First-principles data

| Formula | Space group | Case | Theory | Result |
|---|---|---|---|---|
| Ru7Ni | Pmmm | - | DFT (PBEsol) | lowest optical-branch frequency at the BZ center (negative for an imaginary mode) 117.0 1/cm |
| TlYbF3 | Pm-3m | - | DFT (PBEsol) | lowest optical-branch frequency at the BZ center (negative for an imaginary mode) -41.25 1/cm; E_onset (α = 10 μm⁻¹) 4.483 eV; R at 589 nm 9.343 %; real part of the complex refractive index at 589 nm 1.881; extinction coefficient k at 589 nm 0.000; real part of the complex refractive index at 193 nm 2.069 |
| Mn3Al2Ge | Cmmm | - | PET-OMat-S (machine-learned potential) | lowest optical-branch frequency at the BZ center (negative for an imaginary mode) 163.4 1/cm |
| Ti4CoCu3 | Pmm2 | - | PET-OMat-S (machine-learned potential) | lowest optical-branch frequency at the BZ center (negative for an imaginary mode) 96.23 1/cm |
| YRh2B2C | I4/mmm | under 20 GPa pressure | HSE12 | lowest optical-branch frequency at the BZ center (negative for an imaginary mode) 127.3 1/cm |
| PdZnO2 | R-3m | - | PET-OMat-S (machine-learned potential) | lowest optical-branch frequency at the BZ center (negative for an imaginary mode) 145.7 1/cm |
| Pt3Ti2CuAl6 | Cmmm | - | PET-OMat-S (machine-learned potential) | lowest optical-branch frequency at the BZ center (negative for an imaginary mode) 47.94 1/cm |
| NiAl2 | Fm-3m | at the lattice parameters of NiSi2 | PET-OMat-S (machine-learned potential) | lowest optical-branch frequency at the BZ center (negative for an imaginary mode) 335.9 1/cm |